Task: estimate the PET-OMat-S (machine-learned potential) result for a V_{N}^0 center (site 1 of 2) in β-trisilicon tetranitride (42-atom host supercell, N-rich regime).
Answer: formation energy 4.64 eV

Q: What does PBEsol give for a H_{i}^0 center in trigonal ZrTa2C3 [P-3m1, No. 164] (supercell size: 36 atoms, reference: pure elements)?
A: The formation energy is 0.87 eV.

Task: estimate the rev-vdW-DF2 result for a S_{Se}^0 center (site 4 of 4) in triclinic WMoS2Se2 [P1, No. 1] (supercell size: 24 atoms, reference: pure elements) (remark: doubtful: it includes the strain energy of another functional's geometry).
Answer: formation energy -0.63 eV

Q: What does PBEsol give for a neutral Se vacancy (site 2 of 5) in HfZr4Se10 [R-3m] (45-atom cell, from the pure elements)?
A: The formation energy is 0.70 eV.